- strontium nitride chloride (Sr₂NCl) [R3̄m], -1% biaxial strain in the (0001) plane: DFT (PBEsol) energy relative to the unstrained cell 1.730 meV/atom, mean in-plane stress, positive in tension -1.182 GPa